Calculated properties

double perovskite Sr2CaTeO6, p-type carriers / HSE06+SOC (remark: The holes are so heavy that they may hop rather than move in bands, which the calculation assumes) / S at carrier concentration 1e+18 cm⁻³ and T = 900 K 904 uV/K / S at carrier concentration 1e+19 cm⁻³ and T = 900 K 705 uV/K / S at carrier concentration 1e+20 cm⁻³ and T = 900 K 507 uV/K / S at carrier concentration 1e+21 cm⁻³ and T = 900 K 310 uV/K
SnSO4 (space group Pnma), electrons / HSE06+SOC / S at carrier concentration 1e+18 cm⁻³ and T = 900 K -708 uV/K / S at carrier concentration 1e+19 cm⁻³ and T = 900 K -510 uV/K / S at carrier concentration 1e+20 cm⁻³ and T = 900 K -315 uV/K / S at carrier concentration 1e+21 cm⁻³ and T = 900 K -138 uV/K
Ba(OH)2·3H2O (space group Pnma), electrons / HSE06+SOC / S at carrier concentration 1e+18 cm⁻³ and T = 900 K -537 uV/K / S at carrier concentration 1e+19 cm⁻³ and T = 900 K -341 uV/K / S at carrier concentration 1e+20 cm⁻³ and T = 900 K -159 uV/K
Ba2MgB2S6 (space group C2/m, no. 12), p-type carriers / r²SCAN+SOC / S at carrier concentration 1e+18 cm⁻³ and T = 900 K 702 uV/K / S at carrier concentration 1e+19 cm⁻³ and T = 900 K 504 uV/K / S at carrier concentration 1e+20 cm⁻³ and T = 900 K 307 uV/K / S at carrier concentration 1e+21 cm⁻³ and T = 900 K 122 uV/K
ordered Cd0.75Zn0.25Te (space group I-42m, no. 121), n-type carriers / HSE06+SOC / S at carrier concentration 1e+18 cm⁻³ and T = 900 K -355 uV/K / S at carrier concentration 1e+19 cm⁻³ and T = 900 K -174 uV/K
Tl2Te3 (space group C2/c, no. 15), p-type carriers / HSE06+SOC / S at carrier concentration 1e+18 cm⁻³ and T = 900 K -89 uV/K / S at carrier concentration 1e+19 cm⁻³ and T = 900 K 427 uV/K / S at carrier concentration 1e+20 cm⁻³ and T = 900 K 297 uV/K / S at carrier concentration 1e+21 cm⁻³ and T = 900 K 127 uV/K
Sr2Bi2O2Se3 (space group C2/m), electrons / HSE06+SOC / S at carrier concentration 1e+18 cm⁻³ and T = 900 K -660 uV/K / S at carrier concentration 1e+19 cm⁻³ and T = 900 K -468 uV/K / S at carrier concentration 1e+20 cm⁻³ and T = 900 K -271 uV/K / S at carrier concentration 1e+21 cm⁻³ and T = 900 K -95 uV/K
Mg4B6O13 (space group I-43m, no. 217), p-type carriers / HSE06+SOC (remark: The holes are so heavy that they may hop rather than move in bands, which the calculation assumes) / S at carrier concentration 1e+18 cm⁻³ and T = 900 K 890 uV/K / S at carrier concentration 1e+19 cm⁻³ and T = 900 K 692 uV/K / S at carrier concentration 1e+20 cm⁻³ and T = 900 K 494 uV/K / S at carrier concentration 1e+21 cm⁻³ and T = 900 K 295 uV/K
TlTmSe2 (space group R-3m, no. 166), p-type carriers / r²SCAN+SOC / S at carrier concentration 1e+18 cm⁻³ and T = 900 K 489 uV/K / S at carrier concentration 1e+19 cm⁻³ and T = 900 K 296 uV/K / S at carrier concentration 1e+20 cm⁻³ and T = 900 K 128 uV/K
Bi2OF4 (space group C2/c), electrons / r²SCAN+SOC / S at carrier concentration 1e+18 cm⁻³ and T = 900 K -746 uV/K / S at carrier concentration 1e+19 cm⁻³ and T = 900 K -547 uV/K / S at carrier concentration 1e+20 cm⁻³ and T = 900 K -350 uV/K / S at carrier concentration 1e+21 cm⁻³ and T = 900 K -156 uV/K
Ba2TiSe2S2 (space group I4/mmm, no. 139), n-type carriers / r²SCAN+SOC (remark: The undoped crystal's own electrons and holes change the coefficient by 10 μV/K or more up to 10¹⁹ per cm³ at 300 K, up to 10²⁰ at 600 K and up to 10²⁰ at 900 K, and the second set's often at heavier doping and lower temperature too. Those values hang on the gap, and on giving electrons and holes the same relaxation time. r2SCAN can close a real gap. HSE06 gives these bands a gap of 0.36 eV) / S at carrier concentration 1e+18 cm⁻³ and T = 900 K -38 uV/K / S at carrier concentration 1e+19 cm⁻³ and T = 900 K -42 uV/K / S at carrier concentration 1e+20 cm⁻³ and T = 900 K -70 uV/K
SrLa4Al4TiO15 (space group Cmmm, no. 65), n-type carriers / r²SCAN+SOC / S at carrier concentration 1e+18 cm⁻³ and T = 900 K -774 uV/K / S at carrier concentration 1e+19 cm⁻³ and T = 900 K -575 uV/K / S at carrier concentration 1e+20 cm⁻³ and T = 900 K -377 uV/K / S at carrier concentration 1e+21 cm⁻³ and T = 900 K -178 uV/K